Computed values

r2SCAN+rVV10 run on amorphous SiO₂ surface with an OH density of 4.1 nm⁻², reaction O-H* + HfCl4 → O-HfCl3* + HCl at a full inhibitor layer of pivalic acid (bound by tBuCOOH + OH* → C5H9O2* + H2O; 2.8 per nm²), supercell area of 1.45 nm² (remark: one patch of a glass that a learned potential made; the slab has a lower form) finished: q_Bader of the reacting O atom at the transition state = -1.50 e, q_Bader of the reacting H atom at the transition state = 0.47 e, q_Bader of the reacting Hf atom at the transition state = 2.56 e, q_Bader of the reacting Cl atom at the transition state = -0.47 e
r2SCAN+rVV10 run on amorphous Al2O3 with 7.2 OH per nm², reaction O-H* + Mo(MeCp)(CO)2(NO) → O-Mo(CO)2(NO)* + MeCpH (Mo(MeCp)(CO)2(NO) = dicarbonyl(methylcyclopentadienyl)(nitrosyl)molybdenum), 1.11 nm² cell (remark: crowded by its periodic images; one patch of a glass that a learned potential made; the slab has a lower form) finished: q_Bader of the reacting O atom at the transition state = -1.41 e, q_Bader of the reacting H atom at the transition state = 0.36 e, q_Bader of the reacting Mo atom at the transition state = 1.70 e